DFT results

We ran r²SCAN on orthorhombic Ti$_5$WB$_9$ [Cmcm] and found that its shear modulus is 247.4 GPa and its Young's modulus is 566 GPa.

We ran r2SCAN+rVV10 on orthorhombic SrPb$_2$SnTeSe$_3$ [Pmmm] and found that its bulk modulus is 49 GPa.

We ran r²SCAN on the tetragonal FeV$_2$O$_4$ (110) surface [I4$_1$/amd] and found that its work function is 3.44 eV.

We ran HSE on rhombohedral CrWN$_2$ [R$\bar{3}$m] and found that its theoretical band gap is 0.00 eV.

When the (110) surface of Co3Rh [Fm-3m] is calculated with r²SCAN, the surface energy is 2.28 J/m2.

When KCaLaGd2Y2O5Cl6 [Cm] is calculated with r²SCAN, the formation energy is -3.07 eV/atom.

When hexagonal CoPd$_4$Sb$_2$ [P6$_3$cm] is calculated with r2SCAN+rVV10 (remark: the magnetic order is undecided), the largest atomic moment is 1.89 μB, the magnetisation is 0.00 T, the size of the spin polarisation at Fermi level is 0.00 % and the lead of parallel spins over the best other order is -3 meV per magnetic atom.

When the orthorhombic VCrGaN (101) surface [Pnma] is calculated with r²SCAN, the surface energy is 1.60 J/m2.

When monoclinic Tl$_3$In$_2$O$_5$(OH)$_5$ [Pm] is calculated with r2SCAN+rVV10, the bulk modulus is 121 GPa.

We ran r2SCAN+U on hexagonal Cu$_2$VO$_3$ [P$\bar{6}$2c] and found that its density is 5.58 g/cm³ and its energy above competing phases is 18 meV/atom.

When YNbF6 [P-1] is calculated with r²SCAN, the formation energy is -3.72 eV/atom.

When the (110) surface of MoMn [Pm-3m] is calculated with r²SCAN, the work function is 4.43 eV.

We ran r2SCAN+U+rVV10 on orthorhombic CdMnGeO$_4$ [Pnma] and found that its volume is 12.3 Å³/atom.

When orthorhombic In$_{12}$P$_{10}$S$_3$ [Cmc2$_1$] is calculated with a photovoltaic cell's simulation (drift-diffusion, with HSE06's gap and AMSET on r2SCAN's bands), the cell efficiency under the lamp is 27.4 %, the fill factor under the lamp is 77 %, the short-circuit current per watt under the lamp is 471 mA/W and the open-circuit voltage under the lamp is 0.76 V.

We ran r2SCAN+rVV10 on cubic PdH [F$\bar{4}$3m] and found that its relative energy of the rock-salt form is 38 meV per atom.

We ran r2SCAN+rVV10 on GaAlTeSe2 [Cc] and found that its formation energy is -0.69 eV/atom.

When ScIn3S6 [P-4m2] is calculated with r2SCAN+rVV10, the volume is 23.3 Å³/atom.

When orthorhombic Bi$_2$O$_3$ [Pnma] is calculated with r²SCAN, the electronic permittivity by r2SCAN is 7.62.

When rhombohedral AgGeF$_3$ [R3m] is calculated with r²SCAN, the formation energy is -1.87 eV/atom.

We ran r2SCAN+rVV10 on the orthorhombic Sb$_2$Te$_2$S (301) surface [Pnma] and found that its surface energy is 0.21 J/m2.

When orthorhombic YBC [Cmcm] is calculated with r2SCAN+rVV10, the density is 4.79 g/cm³, the energy above competing phases is 52 meV/atom, the cohesive energy is 6.69 eV/atom and the states at Fermi level is 0.18 per eV per atom.

We ran r²SCAN on Mn2TlAs2 [I4/mmm] and found that its magnetisation μ0M in r2SCAN is 0.00 T.

We ran r²SCAN on TiNb2Mn4Zn [P4/mmm] and found that its density is 7.16 g/cm³, its cohesive energy is 4.03 eV/atom and its states at Fermi level is 0.502 per eV per atom.

We ran r²SCAN on WCr2Be4B4 [I4/mmm] (no spin) and found that its formation energy is -0.19 eV/atom.

We ran r2SCAN+rVV10 on orthorhombic MnNi$_2$ [Immm] and found that its magnetic moment is 0.00 μB/atom.

We ran r²SCAN on Y2ScZrO5N [P1] and found that its bulk modulus is 162 GPa.

We ran r²SCAN on orthorhombic Y$_4$Co$_{19}$Ir [Imm2] and found that its formation energy is -0.10 eV/atom.

When cubic Mn$_3$O$_2$(OH)$_2$ [I2$_1$3] is calculated with r2SCAN+U, the shear modulus is 16 GPa and the Young's modulus is 44 GPa.

We ran r2SCAN+U on monoclinic Mg$_2$Nb$_2$VO$_8$ [C2/c] and found that its formation energy is -2.94 eV/atom.

When Cr4CH3 [Pm-3m] is calculated with OFR2, the magnetic moment is 0.02 μB/atom.

We ran r²SCAN on cubic BaIr$_2$ [P4$_3$32] and found that its density is 11.30 g/cm³, its cohesive energy is 5.79 eV/atom and its states at Fermi level is 0.551 per eV per atom.

When RhHfO5B [P2_1/c] is calculated with r²SCAN, the magnetic moment is 0.00 μB/atom.